Cu$_4$Ni$_4$Pt (space group #139) / PBEsol+DMFT / maximum PM-phase persistent d-shell moment 0.272 μB / max. d-shell μ$_{inst}$ 1.011 μB / quasiparticle mass renormalisation 1.891